Simulation summary

r²SCAN predicts that tetragonal Ni6IrCu (P4/mmm) has an atomic volume of 11.2 Å3/atom.